DFT results

With LAK on r2SCAN geometries, we obtain for a Zn atom (bonded to 4 O; 3.88 Å from the defect) at interstitial H (charge -1; as H on metal; nearest metals Zn at 1.6 Å, Zn at 1.7 Å, In at 2.3 Å, Ga at 3.3 Å and Zn at 3.5 Å) in InGaZnO$_{4}$ (amorphous, low density, 5.53 g/cm³) (remark: such values missed their lab check; a learned potential made the glass; usually not the lowest form at this charge; the sign means little, as η is near 1) a ⁶⁷Zn C_Q of 18.4 MHz.